Calculated properties

r²SCAN predicts that HgCd4F10 (space group R-3m) has an electron effective mass of 0.59 m_e. r²SCAN predicts that NH4RbSO4 (space group Pnma) has an electron effective mass of 0.50 m_e. r2SCAN+U predicts that CuCr3O8 (space group C2/m) has an electron effective mass of 3.50 m_e. r²SCAN gives SrTmIO6 (space group P-31c) an electron effective mass of 0.71 m_e.